DFT-PBEsol predicts that a Cd dopant on a Si site (Cd(Si)) in zinc-blende SiC (charge +1, 3 unpaired electrons) (remark: from a small supercell, whose images affect the defect strongly; sensitive to a small gap between the defect's levels) has a radial force constant kr between Cd and each of its 4 nearest C neighbours of 6.9 eV/Å².